tetragonal HfO₄Si (I4₁/amd), antisite Si on the Hf sublattice paired with an O-site vacancy (Si_Hf–V_O), in the q = 0 charge state / DFT-r2SCAN (remark: such values missed their lab check; the frozen core may make Si's shifts 10 to 20% too large) / initial-state Si 2p binding-energy shift from the perfect crystal (one atom 1.3 Å from the defect's centre) 2.70 eV / initial-state Si 2p binding-energy shift from the perfect crystal (one atom 2.7 Å from the defect's centre) -0.93 eV / initial-state Si 2p binding-energy shift from the perfect crystal (one atom 3.1 Å from the defect's centre) 0.62 eV
oxygen vacancy in amorphous In–Ga–Mg–O (In:Ga:Mg = 1:1:1), mean of the values at the individual sites / DD-PBE0 + transition-state theory with r²SCAN prefactors (remark: a learned potential made the glass; not checked against measurements; in r2SCAN it would probably ionise first at most sites; a larger cell would probably lower r2SCAN's barrier at most sites) / log10 of the lowest-barrier hop's rate per second (charge 0, the vacancy moves, at 100 °C) -10.9 / log10 of the lowest-barrier hop's rate per second (charge 0, the vacancy moves, at 250 °C) -3.8 / log10 of the lowest-barrier hop's rate per second (charge 0, the vacancy moves, at 400 °C) 0.1
hydroxylated α-cristobalite SiO₂(101) (single silanols, 4.9 OH/nm²), B atom (in BBr2; bonded to 2 Br, and to O of the surface) of the adsorbed product of the step O-H* + BBr3 → O-BBr2* + HBr, surface coverage 0.61 nm⁻² / r²SCAN ΔSCF on r²SCAN+rVV10 geometries (remark: not checked against measurements; the product may have lower forms) / core-level B 1s binding-energy shift (relative to B bonded to 3 Br in gaseous BBr3) -0.45 eV / initial-state part of the B 1s shift (relative to B bonded to 3 Br in gaseous BBr3) -0.22 eV / final-state (screening) part of the B 1s shift (relative to B bonded to 3 Br in gaseous BBr3) -0.23 eV
gaseous InFBr2, name: dibromofluoroindium / binary-encounter-Bethe (BEB) theory on G0W0 levels//ωB97X-D3(BJ) (remark: this method missed its lab check) / peak total electron-impact ionization cross section 12.7 Å²
monoclinic ZrO2 (P21/c), Bi on Zr's site, net spin 1 μB at charge 0 and 0 μB at charge -1 / DFT-HSE06 (remark: one charge is never the lowest (negative U); such energies were too low in their lab check) / vertical emission energy if radiative (electron capture at charge 0) 2.50 eV / vertical photoionization energy (electron release from charge -1) 4.29 eV
monoclinic HfO₂ (P2₁/c), Br substituting for O (Br_O), charge +2, spin 1/2, on the O site with 3 Hf at a mean 2.08 Å, about C1 symmetry, nucleus: Hf with 7 O at 2.04 to 2.30 Å, 2.12 Å from the atom with the most spin / DFT-HSE06 (remark: this charge is never the stable one) / net spin on the atom (in its Voronoi cell) -0.008 electrons / net p spin on the atom (in its PAW sphere) -0.001 electrons / net d spin on the atom (in its PAW sphere) -0.008 electrons
HfZrO4 (Pc), W on Hf's site next to interstitial H, polar orthorhombic phase, Hf and Zr in alternate (001) planes, charge -1, spin 1, about C1 symmetry, nucleus: O with 1 W at 2.14 Å, 2 Zr at 2.14 to 2.23 Å and 1 Hf at 2.28 Å, 2.14 Å from the atom with the most spin / r²SCAN on HSE06 geometries (remark: in a test radical the isotropic part was over 25% off the all-electron value) / isotropic ¹⁷O hyperfine coupling a -10.2 MHz / axial ¹⁷O hyperfine coupling b (A∥ = a + 2b) 2.79 MHz
displacement of 2 H₂O from aqueous [Sn(C₆H₄O₂)(H₂O)₂] by C₆H₄O₂²⁻ to form [Sn(C₆H₄O₂)₂]²⁻, ligand, in any protonation state: catecholate / PBE0-D3(BJ)/SMD//B3LYP-D4 with no outer waters (remark: the same calculation in ωB97M-V/SMD missed its lab check; the method's mean absolute error on like measurements is 10.0 log units) / log10 of the binding constant at 25 °C 19.6
SiO2 on 4H-SiC(1-100), interstitial C (charge +2; 1.6 Å into the amorphous SiO2 from the interface; nearest its centre are C at 0.0 Å, O at 1.1 Å and C at 1.3 Å) in a stack / PBEsol on HSE06 geometries (remark: atoms' shifts narrowly missed their lab check; one small model of the interface; includes a wider rearrangement of the stack; atoms move off their sites) / initial-state O 1s binding-energy shift caused by the defect (mean over 2 atoms 2.9 Å from the defect's centre, the 2nd highest in value of 3 sorts there) 0.79 eV / initial-state O 1s binding-energy shift caused by the defect (one atom 2.9 Å from the defect's centre, the highest in value of 3 sorts there) 0.83 eV / initial-state Si 2p binding-energy shift caused by the defect (one atom 3.0 Å from the defect's centre) 0.74 eV / initial-state O 1s binding-energy shift caused by the defect (one atom 3.2 Å from the defect's centre) 0.64 eV / initial-state Si 2p binding-energy shift caused by the defect (one atom 3.3 Å from the defect's centre) 1.09 eV / initial-state O 1s binding-energy shift caused by the defect (one atom 3.4 Å from the defect's centre) 0.51 eV
F loss from WOF₄* to give WOF₃* and F* on the Si-terminated (112) facet of tetragonal-phase WSi₂ already carrying 18.5 W adatoms per nm², 1.24 nm² of surface per periodic cell / RPBE//rev-vdW-DF2 (remark: the layer is metastable; only an estimate, as no saddle converged; it binds differently on the clean surface; the clean surface's value is doubtful; the top lies below the separated reactants or products) / energy of the transition state less that on the clean surface, both relative to the gas -4.59 eV
bare hexagonal La2O3(0001), Mo atom (bonded to 6 C) of intact adsorbed Mo(CO)6, coverage 0.83 per nm² / r²SCAN ΔSCF on r²SCAN+rVV10 geometries (remark: its lab check passed, but had no case like this; its calibration, in a metal, may not carry over; a bond of the surface opens; a little less sure, as it converged slowly; less sure for a transition metal in a compound) / core-level Mo 3d5/2 binding energy (from the vacuum level of the adsorbate-free surface, calibrated to one measured line) 232.66 eV
gas-phase ion-pair formation e⁻ + ScH(tBu)2 → Sc(tBu)2⁺ (rearranged) + H⁻ + e⁻ / ωB97M-V//ωB97X-D3(BJ) (remark: not checked against measurements) / thermochemical threshold energy at 0 K 7.35 eV
the reaction Al(Me-amd)Cl2* → AlCl2* + Me-amd* on Al-terminated NiAl(100), Me-amd: N,N'-dimethylacetamidinate / rev-vdW-DF2 (remark: this method puts whole depositions too far uphill) / reaction energy (each species adsorbed separately) 0.42 eV
gas-phase ligand metathesis of dicarbonyl(cyclopentadienyl)ethylruthenium with SiH(CH₃)₃ giving dicarbonyl(cyclopentadienyl)hydridoruthenium and Si(CH₂CH₃)(CH₃)₃ / transition-state theory with Eckart tunneling on r²SCAN-D4//ωB97X-D3(BJ) (remark: not checked against measurements; part of the path wasn't followed, so the barrier may be higher) / log10 of the rate constant in cm³ molecule⁻¹ s⁻¹ (100 °C, high-pressure limit) -41.1 / log10 of the rate constant in cm³ molecule⁻¹ s⁻¹ (200 °C, high-pressure limit) -35.7 / log10 of the rate constant in cm³ molecule⁻¹ s⁻¹ (300 °C, high-pressure limit) -32.2 / log10 of the rate constant in cm³ molecule⁻¹ s⁻¹ (400 °C, high-pressure limit) -29.7
bare (0001) surface of α-Al₂O₃, band of the antisymmetric C-H stretch of CH3 bonded to Si (5 modes per cell) at the reacting site after the step SiMe3Cl → SiMe3* + Cl*, cell covering 1.4 square nanometres / r²SCAN+rVV10 (remark: other bonds also changed, which the equation doesn't show; the product may have lower forms) / mean length of the stretching bonds 1.093 Å / Cartesian force constant between the bond's two atoms (along the bond) 30.5 eV/Å²
single hydrogen atom at an oxygen vacancy site in a-SnO₂, mean over sites, Fermi level at the conduction band minimum, against ½O₂ and ½H₂ / DD-PBE0 (remark: a learned potential made the glass; not checked against measurements; some of its traps are shallow in r2SCAN, and may ionise in a larger cell; at some sites another trap is over 1 eV lower) / formation energy (charge -1) 3.92 eV
Ge(100)-(2×1) slab with one OH at the same end of every dimer in a row and one H at the opposite end, Cl atom (bonded to Ge of the surface; accepting an H bond from O) of reacted ZrCl4 (split into Cl3HOZr (with OH from the slab, on O) and Cl (on Ge)), surface coverage 0.78 nm⁻² / PBEsol ΔSCF on r²SCAN+rVV10 geometries (remark: not checked against measurements; other products may be lower) / core-level Cl 2p3/2 binding-energy shift (relative to Cl bonded to Zr in gaseous ZrCl4) -2.61 eV
beta-Ga₂O₃, Sb substituting for Ga (Sb_Ga), on Ga bonded to 6 O at 2.00 Å on average, magnetization 0 μB per cell at charge +2 and 1 μB per cell at charge +1 / DFT-r2SCAN (remark: one charge is never the lowest (negative U); such values missed their lab check) / relaxation energy (charge +2, from the geometry of charge +1) 1.15 eV / Huang Rhys factor (charge +2, from the geometry of charge +1) 20 / effective phonon energy (charge +2, along the +2/+1 configuration coordinate) 53 meV / effective phonon energy (charge +1, along the +2/+1 configuration coordinate) 36 meV
hydroxylated bixbyite Y2O3(111), with 3.1 bridging OH per nm², reaction O-H* + Ti(NMe2)4 → O-Ti(NMe2)3* + HNMe2 (first ligand exchange), 1.94 nm² cell / transition-state theory on r²SCAN+rVV10 (remark: this method missed its lab check on barriers; a higher saddle may lie on the way; other bonds change too) / log10 of the rate constant of crossing the barrier in s⁻¹ (from the adsorbed state, 100 °C) -1.2 / log10 of the rate constant of crossing the barrier in s⁻¹ (from the adsorbed state, 200 °C) 1.8 / log10 of the rate constant of crossing the barrier in s⁻¹ (from the adsorbed state, 300 °C) 3.8 / log10 of the rate constant of crossing the barrier in s⁻¹ (from the adsorbed state, 400 °C) 5.2
Al(C₂H₅)₃* on Al–Sc-terminated Al₃Sc(111) with 2.5 preadsorbed Cp groups per nm², 2.03 nm² of surface per periodic cell / rev-vdW-DF2 (remark: the surface itself rearranges) / net Bader charge on the adsorbate -0.40 e / work function change on adsorption 0.15 eV / highest harmonic wavenumber of the adsorbate 3016 cm-1
Si(100)-(2×1), with one F on each dimer atom, N atom (bonded to 2 C and Hf, and to Si of the surface) of intact adsorbed HfCp(NMe2)3, coverage 0.85 per nm² / HSE06 ΔSCF on r²SCAN+rVV10 geometries (remark: not checked against measurements; partly dissociated, with a bond stretched by over 18%; at best metastable, as a reacted form is lower) / core-level N 1s binding-energy shift (relative to N bonded to 2 C and Hf in gaseous HfCp(NMe2)3, a mean over 3 such atoms) 2.17 eV
gaseous LaH(NHMe)2, name: hydridobis(methylamido)lanthanum / G0W0@ωB97X-D3(BJ)//ωB97X-D3(BJ) (remark: not checked against measurements) / binding energy of occupied level 7 (counted from the highest, with levels of like energy grouped) 15.1 eV / binding energy of occupied level 8 (counted from the highest, with levels of like energy grouped) 15.7 eV / binding energy of occupied level 9 (counted from the highest, with levels of like energy grouped) 20.9 eV / binding energy of occupied level 10 (counted from the highest, with levels of like energy grouped) 24.1 eV / binding energy of occupied level 11 (counted from the highest, with levels of like energy grouped) 24.7 eV / binding energy of occupied level 12 (counted from the highest, with levels of like energy grouped) 25.2 eV
loss of I⁻ from CoI(CO)₃ on gas-phase electron attachment to leave neutral Co(CO)₃ / CCSD(T)//ωB97X-D3(BJ) (remark: not checked against measurements; some of this molecule's thresholds have a large triples correction; a ground state's spin is unsure; spin-contaminated) / thermochemical threshold energy at 0 K -0.56 eV
gas-phase proton-transfer reaction SiBr(OH)₃ + H₂O → Si(OH)₄ + HBr / CCSD(T)//ωB97X-D3(BJ) (remark: the same calculation in ωB97M-V missed its lab check on activation energies; its basis overbinds saddles with such heavy atoms, so the barrier is probably too low) / activation enthalpy at 298 K (from separated reactants, singlet path) 48.3 kJ/mol
one Mg atom on free-standing monolayer 1H-WSe2 with two neighbouring empty Se columns, at its deepest site / r²SCAN+rVV10 / distance from the sheet's mid-plane 1.98 Å / Bader charge of Mg 1.54 e / Hirshfeld moment of Mg 0.00 μB / net spin moment 0.0 μB / shortest Mg-Se distance 2.59 Å / shortest Mg-W distance 2.73 Å
amorphous In-Ga-O with In:Ga = 3:1, O vacancy (charge +1; the missing O was bonded to 2 In and 1 Ga; nearest metals Ga at 1.7 Å, In at 2.3 Å, In at 2.4 Å, In at 3.1 Å and Ga at 3.5 Å) / DFT-HSE06 (remark: not checked against measurements; a learned potential made the glass) / energy relative to the mean of the two neighbouring charge states (positive if this form is never stable) 1.18 eV
amorphous In-Zn-O with In:Zn = 1:5, Zn atom (bonded to 5 O; 3.55 Å from the defect) at interstitial H (charge -1; as a hydroxyl; nearest metals Zn at 2.4 Å, Zn at 2.4 Å, In at 2.6 Å, Zn at 2.7 Å and In at 2.9 Å) / DFT-r2SCAN (remark: not checked against measurements; a learned potential made the glass; it may ionize in a larger cell; metals trap two of the electrons, and in HSE06 such forms are almost never as stable as charge +1; without the cell's charged background, about 0.2 eV higher per unit of positive charge; with the core hole its sign may differ) / initial-state Zn 1s binding-energy shift (relative to its element's mean in the defect-free film) -0.03 eV / initial-state Zn 1s binding-energy shift (relative to the same atom without the defect) 0.04 eV
amorphous In-Ga-O with In:Ga = 1:2, O atom (bonded to 1 In and 3 Ga; 2.82 Å from the defect) at an O vacancy holding two H (charge +2; as one H on metal and a hydroxyl; the missing O was bonded to 2 In and 1 Ga; nearest metals Ga at 1.9 Å, In at 2.7 Å, Ga at 3.0 Å, Ga at 3.2 Å and In at 3.4 Å) / DFT-r2SCAN (remark: not checked against measurements; a learned potential made the glass; without the cell's charged background, about 0.2 eV higher per unit of positive charge; with the core hole its sign may differ) / initial-state O 1s binding-energy shift (relative to its element's mean in the defect-free film) -0.05 eV / initial-state O 1s binding-energy shift (relative to the same atom without the defect) -0.04 eV
4H-CSi (P6₃mc), Mg substituting for Si paired with P substituting for C (Mg_Si–P_C), 4H polytype, charge 0, Cs but nearly C3v symmetry, local vibrational mode: the 3rd highest of 4, mostly of atoms other than the defect's Mg, in a phonon gap / RPBE at r²SCAN's lattice (remark: its lab check passed, but had no case like this) / harmonic wavenumber 705 cm-1
one Zn atom on free-standing monolayer 1H-MoTe2 with one Te vacancy in the upper face, where it lands from above / r²SCAN+rVV10 / Bader charge of Zn 0.12 e / Hirshfeld moment of Zn 0.18 μB / net spin moment 2 μB / shortest Zn-Mo distance 2.62 Å
tetragonal BaTiO3 (P4mm), Ir on Ti's site / DFT-r2SCAN (remark: the perfect host is probably unstable at 0 K) / distance from the Ir atom to its nearest neighbour, O (charge 0) 2.00 Å / displacement of the Ir atom from the lattice site (charge 0) 0.12 Å / distance from the Ir atom to its nearest neighbour, O (charge -1) 2.06 Å / displacement of the Ir atom from the lattice site (charge -1) 0.13 Å
zinc-blende SZn, B substituting for S (B_S) / DD-RSH-CAM / transition level above valence band (0/-1) 2.30 eV / transition level below conduction band (0/-1) 1.80 eV / transition level above valence band (-1/-2) 3.22 eV / transition level below conduction band (-1/-2) 0.88 eV